Simulation summary

- In0.4375Al0.4375Ga0.125As0.5P0.125Sb0.375/Hg0.25Zn0.5625Cd0.1875S0.375Te0.625 on InP(110): HSE06 + SOC valence band lineup (In0.4375Al0.4375Ga0.125As0.5P0.125Sb0.375 measured from Hg0.25Zn0.5625Cd0.1875S0.375Te0.625) 0.357 eV, theoretical energy gap of In0.4375Al0.4375Ga0.125As0.5P0.125Sb0.375 1.11 eV, theoretical energy gap of Hg0.25Zn0.5625Cd0.1875S0.375Te0.625 1.19 eV
- Al0.875In0.125N/AlN on a (0001) GaN substrate: HSE06 + SOC (remark: this method failed a lab check: barrier for holes) valence band lineup (Al0.875In0.125N measured from AlN) -0.0208 eV
- LaY0.5Al0.5O3/Ba0.5Ca0.5Zr0.25Hf0.75O3 on a (001) SrZr0.75Sn0.25O3 substrate: a dielectric-dependent hybrid + SOC valence band lineup (LaY0.5Al0.5O3 measured from Ba0.5Ca0.5Zr0.25Hf0.75O3) 0.599 eV, theoretical energy gap of LaY0.5Al0.5O3 6.58 eV, theoretical energy gap of Ba0.5Ca0.5Zr0.25Hf0.75O3 5.91 eV
- GaN/AlN on a (0001) Al0.75Ga0.25N substrate: HSE06 + SOC (remark: this method failed a lab check: barrier for holes) valence band lineup (GaN measured from AlN) 0.791 eV; vs measured: the interface of AlN with GaN (wurtzite): valence band offset = 0.7 eV (in size)
- β-Ga2O3/β-Al0.25In0.5Ga1.25O3 on β-Al0.5In0.5GaO3(010): a dielectric-dependent hybrid + SOC (remark: this method failed a lab check: barrier for holes) valence band lineup (β-Ga2O3 measured from β-Al0.25In0.5Ga1.25O3) -0.0593 eV
- PbHfO3/BaSnO3 on a (001) Sr0.5Ca0.5ZrO3 substrate: a dielectric-dependent hybrid + SOC valence band lineup (PbHfO3 measured from BaSnO3) 1.28 eV, theoretical energy gap of PbHfO3 3.50 eV, theoretical energy gap of BaSnO3 3.39 eV
- β-Ga1.25Al0.75O3/β-Al0.25In0.25Ga1.5O3 on a (−201) β-Ga2O3 substrate: a dielectric-dependent hybrid + SOC (remark: this method failed a lab check: barrier for holes) valence band lineup (β-Ga1.25Al0.75O3 measured from β-Al0.25In0.25Ga1.5O3) -0.223 eV
- β-Al1.25Ga0.75O3/β-Al0.5Ga1.5O3 on β-Al0.5Ga1.5O3(−201): a dielectric-dependent hybrid + SOC (remark: this method failed a lab check: barrier for holes) valence band lineup (β-Al1.25Ga0.75O3 measured from β-Al0.5Ga1.5O3) -0.243 eV
- β-Ga2O3/β-Al0.75In0.25GaO3 on β-In0.25Ga1.75O3(010): a dielectric-dependent hybrid + SOC (remark: this method failed a lab check: barrier for holes) valence band lineup (β-Ga2O3 measured from β-Al0.75In0.25GaO3) 0.0171 eV
- Ga0.0625Al0.9375As/Sn0.125Ge0.875 on a (110) Ge substrate: HSE06 + SOC valence band lineup (Ga0.0625Al0.9375As measured from Sn0.125Ge0.875) -1.47 eV, theoretical energy gap of Ga0.0625Al0.9375As 1.96 eV, theoretical energy gap of Sn0.125Ge0.875 0.266 eV
- CaHf0.25Zr0.75O3/PbTi0.25Zr0.75O3 on a (001) CaZrO3 substrate: a dielectric-dependent hybrid + SOC valence band lineup (CaHf0.25Zr0.75O3 measured from PbTi0.25Zr0.75O3) -1.25 eV, theoretical energy gap of CaHf0.25Zr0.75O3 6.24 eV, theoretical energy gap of PbTi0.25Zr0.75O3 2.98 eV
- SrZrO3/BaSn0.25Hf0.75O3 on a (001) BaSn0.25Hf0.75O3 substrate: a dielectric-dependent hybrid + SOC valence band lineup (SrZrO3 measured from BaSn0.25Hf0.75O3) -0.0965 eV, theoretical energy gap of SrZrO3 5.87 eV, theoretical energy gap of BaSn0.25Hf0.75O3 5.99 eV